Calculations on the gas-phase dissociation SnMe2Cl2⁺ → SnMe2Cl + Cl⁺ with ωB97M-V//ωB97X-D3(BJ) (remark: not checked against measurements) yield a 0 K dissociation energy of 7.27 eV.